Ti3GaC in C2/m, Mg substituting for Ti (next to 1 C), 1 in 18
functional: r2SCAN+rVV10
density of states within about 0.4 eV of the Fermi energy: 0.659 states/eV per atom

Ti₂Mn₃Te₄ in No. 8
functional: MACE-MPA-0 (machine-learned potential)
V/N: 21.8 Å3/atom

ordered CaMg₁.₅Zn₀.₅ in No. 194
functional: PBEsol
bulk modulus B0: 35 GPa

HfZr₄Se₇Te₃ in No. 156
functional: rVV10
Hill shear modulus: 19.77 GPa
isotropic Young's modulus in the Voigt–Reuss–Hill (VRH) scheme: 49.27 GPa
C11: 86.63 GPa
C12: 19.35 GPa
C13: 13.25 GPa
C33: 43.29 GPa

In8PAs3Sb4 in Pmm2, Sn substituting for In (site 8 of 8), 1 in 16
functional: HSE06
remark: doubtful: it includes the strain energy of another functional's geometry
energy of substitution: 1.05 eV

Y2InSn2 in P4/mbm, neutral Sn vacancy, 30-atom cell
functional: PBEsol
density of states within about 0.4 eV of the Fermi energy: 0.505 states/eV per atom

La₂Ir₃CuAl₄ in No. 21, neutral Al interstitial (Alᵢ), relative to the pure elements, supercell of 30 atoms
functional: OFR2
remark: doubtful: it includes the strain energy of another functional's geometry
formation enthalpy: 1.21 eV

(110) V₄W₃Mn surface in No. 123, 10.6 Å thin film
functional: PET-OMat-S (machine-learned potential)
γ_surf: 2.81 J/m2

La₄SbAs₂Te in No. 10, Se at the Te position (Se_Te), substitution level 1/4
functional: HSE06
energy of substitution: -0.62 eV

TiNb₅Ge₃ in No. 146
functional: PET-OMat-S (machine-learned potential)
V/N: 18.3 Å3/atom

BaCuSn in No. 129
functional: MVS
density of states within about 0.4 eV of the Fermi energy: 0.552 states/eV per atom

Ti₂RuSi₂, (100)-oriented film, thickness: approx. 9 Å, indexing: ordered cell
functional: PBEsol
density of states within about 0.2 eV of the Fermi energy: 0.704 states/eV per atom

HfTaSe₂Te₂ in No. 10, atomically thin sheet, N = 3 layers
functional: HSEsol
density of states within about 0.2 eV of the Fermi energy: 0.373 states/eV per atom

Ti₇AlO₁₂ in No. 1
functional: r²SCAN
magnetic moment: 0.35 μB/atom

B2 YIn in No. 221, neutral Y on the In site (Y_In), 32-atom cell, Y-rich growth conditions
functional: LDA
remark: doubtful: it includes the strain energy of another functional's geometry
formation enthalpy: -0.16 eV

Ta₃Nb₈ in No. 12
functional: PET-OMat-S (machine-learned potential)
heat of formation: 0.00 eV atom⁻¹